Computed values

With ωB97M-V/SMD//B3LYP-D4 with no outer waters, we obtain for the aqueous [Cu(C2H3N3)(H2O)2]⁺ ion (T-shaped, singlet, ligand bound by 1 ring N, protonated at ring N; ligand, in any protonation state: 1,2,3-triazole) a WBI(Cu–N_ring) of 0.26, a lowest Cu–OH2 Wiberg bond index of 0.05 and a maximum Cu–OH₂ Wiberg bond index of 0.17.